Calculated properties

formula & case & method & remark & result \\
\hline
gaseous CoOCl2 & name: dichlorooxocobalt & G0W0@ωB97X-D3(BJ)//ωB97X-D3(BJ) & not checked against measurements & electron binding energy of occupied level 13, numbered downward from the highest with degenerate levels taken together 14.2 eV; electron binding energy of occupied level 14, numbered downward from the highest with degenerate levels taken together 14.6 eV; electron binding energy of occupied level 15, numbered downward from the highest with degenerate levels taken together 15.3 eV; electron binding energy of occupied level 16, numbered downward from the highest with degenerate levels taken together 15.4 eV; electron binding energy of occupied level 17, numbered downward from the highest with degenerate levels taken together 15.6 eV; electron binding energy of occupied level 18, numbered downward from the highest with degenerate levels taken together 16.4 eV \\
gaseous PdOBr & name: bromooxopalladium & G0W0@ωB97X-D3(BJ)//ωB97X-D3(BJ) & not checked against measurements & electron binding energy of occupied level 13, numbered downward from the highest with degenerate levels taken together 23.3 eV; electron binding energy of occupied level 14, numbered downward from the highest with degenerate levels taken together 28.1 eV; electron binding energy of occupied level 15, numbered downward from the highest with degenerate levels taken together 31.4 eV \\
gaseous Mo(NtBu) & name: (tert-butylimido)molybdenum & G0W0@ωB97X-D3(BJ)//ωB97X-D3(BJ) & not checked against measurements; a ground state's spin is unsure & electron binding energy of occupied level 13, numbered downward from the highest with degenerate levels taken together 23.0 eV; electron binding energy of occupied level 14, numbered downward from the highest with degenerate levels taken together 26.9 eV \\
gaseous Ti(NCO)(NMe2)3 & name: tris(dimethylamido)(isocyanato)titanium & G0W0@ωB97X-D3(BJ)//ωB97X-D3(BJ) & not checked against measurements & electron binding energy of occupied level 13, numbered downward from the highest with degenerate levels taken together 16.5 eV; electron binding energy of occupied level 14, numbered downward from the highest with degenerate levels taken together 20.0 eV; electron binding energy of occupied level 15, numbered downward from the highest with degenerate levels taken together 23.0 eV; electron binding energy of occupied level 16, numbered downward from the highest with degenerate levels taken together 27.3 eV; electron binding energy of occupied level 17, numbered downward from the highest with degenerate levels taken together 27.3 eV; electron binding energy of occupied level 18, numbered downward from the highest with degenerate levels taken together 32.5 eV \\
gaseous MoF(NH2) & name: amidofluoromolybdenum & G0W0@ωB97X-D3(BJ)//ωB97X-D3(BJ) & not checked against measurements & electron binding energy of occupied level 13, numbered downward from the highest with degenerate levels taken together 26.2 eV; electron binding energy of occupied level 14, numbered downward from the highest with degenerate levels taken together 34.3 eV \\
gaseous RhBr(CO)3 & name: bromotricarbonylrhodium & G0W0@ωB97X-D3(BJ)//ωB97X-D3(BJ) & not checked against measurements & electron binding energy of occupied level 13, numbered downward from the highest with degenerate levels taken together 20.3 eV; electron binding energy of occupied level 14, numbered downward from the highest with degenerate levels taken together 22.8 eV; electron binding energy of occupied level 15, numbered downward from the highest with degenerate levels taken together 36.1 eV \\
gaseous ZrCl(OH)2 & name: chlorodihydroxozirconium & G0W0@ωB97X-D3(BJ)//ωB97X-D3(BJ) & not checked against measurements & electron binding energy of occupied level 13, numbered downward from the highest with degenerate levels taken together 37.8 eV \\
gaseous InCl2(AsH3) & name: (arsine)dichloroindium & G0W0@ωB97X-D3(BJ)//ωB97X-D3(BJ) & not checked against measurements & electron binding energy of occupied level 13, numbered downward from the highest with degenerate levels taken together 22.1 eV; electron binding energy of occupied level 14, numbered downward from the highest with degenerate levels taken together 23.5 eV; electron binding energy of occupied level 15, numbered downward from the highest with degenerate levels taken together 23.9 eV; electron binding energy of occupied level 16, numbered downward from the highest with degenerate levels taken together 25.0 eV; electron binding energy of occupied level 17, numbered downward from the highest with degenerate levels taken together 25.0 eV; electron binding energy of occupied level 18, numbered downward from the highest with degenerate levels taken together 25.2 eV \\
gaseous AsCl2(OEt) & name: dichloro(ethoxy)arsine & G0W0@ωB97X-D3(BJ)//ωB97X-D3(BJ) & - & electron binding energy of occupied level 13, numbered downward from the highest with degenerate levels taken together 16.7 eV; electron binding energy of occupied level 14, numbered downward from the highest with degenerate levels taken together 19.5 eV \\
gaseous FeCp(CO)2 & name: dicarbonyl(cyclopentadienyl)iron & G0W0@ωB97X-D3(BJ)//ωB97X-D3(BJ) & not checked against measurements & electron binding energy of occupied level 13, numbered downward from the highest with degenerate levels taken together 14.3 eV; electron binding energy of occupied level 14, numbered downward from the highest with degenerate levels taken together 14.5 eV; electron binding energy of occupied level 15, numbered downward from the highest with degenerate levels taken together 14.5 eV; electron binding energy of occupied level 16, numbered downward from the highest with degenerate levels taken together 15.3 eV; electron binding energy of occupied level 17, numbered downward from the highest with degenerate levels taken together 15.7 eV; electron binding energy of occupied level 18, numbered downward from the highest with degenerate levels taken together 17.9 eV \\
gaseous FeCl(CO) & name: carbonylchloroiron & G0W0@ωB97X-D3(BJ)//ωB97X-D3(BJ) & not checked against measurements & electron binding energy of occupied level 13, numbered downward from the highest with degenerate levels taken together 23.4 eV; electron binding energy of occupied level 14, numbered downward from the highest with degenerate levels taken together 35.6 eV \\
gaseous WF4(NH2) & name: amidotetrafluorotungsten & G0W0@ωB97X-D3(BJ)//ωB97X-D3(BJ) & not checked against measurements & electron binding energy of occupied level 13, numbered downward from the highest with degenerate levels taken together 27.9 eV; electron binding energy of occupied level 14, numbered downward from the highest with degenerate levels taken together 35.7 eV; electron binding energy of occupied level 15, numbered downward from the highest with degenerate levels taken together 36.5 eV; electron binding energy of occupied level 16, numbered downward from the highest with degenerate levels taken together 37.3 eV \\
gaseous RuCl2(CO)3 & name: tricarbonyldichlororuthenium & G0W0@ωB97X-D3(BJ)//ωB97X-D3(BJ) & not checked against measurements & electron binding energy of occupied level 13, numbered downward from the highest with degenerate levels taken together 36.4 eV \\
gaseous Co(PF3)2 & name: bis(trifluorophosphine)cobalt & G0W0@ωB97X-D3(BJ)//ωB97X-D3(BJ) & not checked against measurements & electron binding energy of occupied level 13, numbered downward from the highest with degenerate levels taken together 15.8 eV; electron binding energy of occupied level 14, numbered downward from the highest with degenerate levels taken together 16.3 eV; electron binding energy of occupied level 15, numbered downward from the highest with degenerate levels taken together 17.4 eV; electron binding energy of occupied level 16, numbered downward from the highest with degenerate levels taken together 18.6 eV; electron binding energy of occupied level 17, numbered downward from the highest with degenerate levels taken together 19.4 eV; electron binding energy of occupied level 18, numbered downward from the highest with degenerate levels taken together 22.5 eV \\
gaseous ZrCl3(OtBu) & name: (tert-butoxo)trichlorozirconium & G0W0@ωB97X-D3(BJ)//ωB97X-D3(BJ) & not checked against measurements & electron binding energy of occupied level 13, numbered downward from the highest with degenerate levels taken together 16.6 eV; electron binding energy of occupied level 14, numbered downward from the highest with degenerate levels taken together 19.1 eV; electron binding energy of occupied level 15, numbered downward from the highest with degenerate levels taken together 23.1 eV; electron binding energy of occupied level 16, numbered downward from the highest with degenerate levels taken together 24.2 eV; electron binding energy of occupied level 17, numbered downward from the highest with degenerate levels taken together 24.8 eV; electron binding energy of occupied level 18, numbered downward from the highest with degenerate levels taken together 24.9 eV \\
gaseous Si(CF3)F2 & name: difluoro(trifluoromethyl)silicon & G0W0@ωB97X-D3(BJ)//ωB97X-D3(BJ) & not checked against measurements & electron binding energy of occupied level 13, numbered downward from the highest with degenerate levels taken together 21.0 eV; electron binding energy of occupied level 14, numbered downward from the highest with degenerate levels taken together 24.0 eV; electron binding energy of occupied level 15, numbered downward from the highest with degenerate levels taken together 38.4 eV; electron binding energy of occupied level 16, numbered downward from the highest with degenerate levels taken together 40.9 eV \\